Simulation summary

BiLiSe$_2$ (space group P-3m1) was studied in a learned potential, on a structure that the potential relaxed and DFT didn't, where its volume after relaxation with a machine-learning interatomic potential instead of DFT equals 23.58 Å³ per atom, its formation energy from a machine-learning potential on its own relaxed structure without DFT relaxation equals -0.720 eV per atom and its MLIP energy above competing phases (MLIP-relaxed structure, no DFT relaxation) equals 29 meV/atom.